First-principles data

Q: What does r2SCAN-L give for intermetallic HfAuAl (P-6m2, no. 187)?
A: The density of states within about 0.2 eV of the Fermi level is 0.469 states/eV per atom and the mean Fermi velocity is 5.199 10⁵ m/s.

Q: What does DFT (PBEsol) give for a (100) slab of barium gold bismuth antimonide BaAu2BiSb (P4/nmm, no. 129) (7.4 Å thick)?
A: The work function is 3.96 eV.

Task: estimate the HISS result for Li substituting for Au (Li(Au)) in intermetallic SrCa2Au (P4/mmm, no. 123) (on 1 of 8 sublattice sites).
Answer: density of states within about 0.4 eV of the Fermi level 0.746 states/eV per atom

Q: What does DFT (PBEsol) give for the (11-20) surface of EuCdPb (P63mc) (10.0 Å film)?
A: The mean distance to the nearest neighbour is 3.023 Å, the distance between the film's outermost nuclei is 7.844 Å and the shortest distance between two atoms is 2.939 Å.